Simulation summary

α-PbO2-type SnO2 (space group Pbcn), P substituting for O, 1 in 16 by PBEsol => substitutional energy 5.3 eV
C2 In1 P1 Ta4 (space group P6̄m2), Hf replacing Ta (site 1 of 2), sublattice concentration 1/16 by OFR2 (remark: doubtful: it includes the strain energy of another functional's geometry) => substitutional energy -0.9 eV
beta-ZnP2 (space group P21/c), Au substituting for Zn (site 2 of 2), 1 in 16 by PBEsol (remark: doubtful) => substitutional energy 0.7 eV
Cd3 Mg1 Po4 (space group I4̄2m), Ag replacing Mg, sublattice concentration 1/4 by r²SCAN => substitutional energy 2.1 eV
chalcopyrite copper aluminum disulfide (space group I4̄2d), Mo replacing Cu, sublattice concentration 1/8 by HSE06 (remark: doubtful: it includes the strain energy of another functional's geometry) => substitutional energy 2.9 eV
NaF3 (space group R-3m), O substituting for F (4-fold site), 1 in 24 by HSE06 (remark: doubtful: it includes the strain energy of another functional's geometry) => substitutional energy 1.9 eV
Bi1 Pd6 Zn1 (space group P4/mmm), Sb replacing Bi, sublattice concentration 1/4 by r²SCAN => substitutional energy -0.6 eV
Li5 Tl2 (space group R3̄m), In replacing Tl, sublattice concentration 1/8 by SevenNet-0 (machine-learned potential) => substitutional energy -0.2 eV
HfTi2B4 (space group Immm), Nb substituting for Ti, 1 in 10 by r2SCAN+SOC (remark: doubtful: it includes the strain energy of another functional's geometry) => substitutional energy 0.0 eV
Co1 N1 Pd1 Sr2 (space group P4/mmm), K replacing Sr, sublattice concentration 1/12 by LDA (remark: doubtful: it includes the strain energy of another functional's geometry) => substitutional energy 2.0 eV
CaTi2O4 (space group Cmcm), Hf substituting for Ca, 1 in 6 by HSE06 => substitutional energy 1.9 eV
ScFeGa3 (space group Pm-3m), Si substituting for Ga (10-fold site), 1 in 18 by PBEsol => substitutional energy -0.3 eV
Sn2 Sr1 (space group P3̄m1), Bi replacing Sn, sublattice concentration 1/18 by r²SCAN => substitutional energy 0.6 eV
Ge1 Mg3 Rh3 (space group R3̄m), In replacing Mg, sublattice concentration 1/12 by r²SCAN => substitutional energy 0.2 eV
Ir1 Nb3 (space group Pm3̄n), Mn replacing Nb, sublattice concentration 1/24 by PBEsol => substitutional energy 0.7 eV
Al2 Rh1 Ru1 (space group Fm3̄m), Ni replacing Rh, sublattice concentration 1/8 by PBEsol (remark: doubtful) => substitutional energy 0.7 eV
HgO (space group P3221), Se substituting for O, 1 in 12 by LDA (remark: doubtful: it includes the strain energy of another functional's geometry) => substitutional energy 1.4 eV
calcium silicon nitride (space group Pna2₁), As replacing N (site 2 of 2), sublattice concentration 1/16 by PBEsol => substitutional energy 3.1 eV
Ag2 Hg1 S2 Sn1 Te2 (space group C2), In replacing Hg, sublattice concentration 1/4 by r²SCAN => substitutional energy -0.4 eV
Pb3 S2 Se2 Sn1 (space group Pmm2), P replacing Se (next to 6 Pb), sublattice concentration 1/8 by r²SCAN => substitutional energy 1.8 eV
cubic aluminum phosphide, Ir replacing Al, sublattice concentration 1/27 by r²SCAN (remark: doubtful) => substitutional energy 2.6 eV
tetragonal lead titanate (space group P4mm), As replacing O (1-fold site), sublattice concentration 1/18 by r2SCAN+rVV10 => substitutional energy 6.5 eV
Sr2AuGe3 (space group Fmmm), Zn substituting for Ge (site 2 of 2), 1 in 12 by r2SCAN+SOC (remark: doubtful: it includes the strain energy of another functional's geometry) => substitutional energy 0.4 eV
Al1 Au1 Ni1 Zr1 (space group P6̄m2), Pd replacing Ni, sublattice concentration 1/8 by HSE06 => substitutional energy -0.7 eV
Ge1 La1 O5 Sc1 (space group C2/c), Zr replacing La, sublattice concentration 1/4 by HSE06 => substitutional energy 2.8 eV
Bi4 Ge1 Te7 (space group P3̄m1), S replacing Te (site 2 of 4), sublattice concentration 1/21 by rVV10 => substitutional energy -0.2 eV
Ga2Al3N5 (space group I-4m2), Pb substituting for Al (site 1 of 2), 1 in 15 by LDA (remark: doubtful: it includes the strain energy of another functional's geometry) => substitutional energy 6.5 eV
FeGa (space group R-3m), Au substituting for Fe (site 1 of 3), 1 in 13 by r²SCAN => substitutional energy 1.6 eV
Ni2 P3 Zr2 (space group P1̄), Pd replacing Ni (site 1 of 2), sublattice concentration 1/8 by WC (remark: doubtful: it includes the strain energy of another functional's geometry) => substitutional energy 0.5 eV
C1 Ce1 Mo2 Si2 (space group P4/mmm), As replacing Si, sublattice concentration 1/8 by HSE06 => substitutional energy 0.1 eV
A15 Ta₃Pt, Pd replacing Pt, sublattice concentration 1/8 by PBEsol => substitutional energy 1.0 eV
As3 Ga1 In2 (space group Pm), Sn replacing As (site 3 of 6), sublattice concentration 1/12 by OFR2 (remark: doubtful: it includes the strain energy of another functional's geometry) => substitutional energy 1.5 eV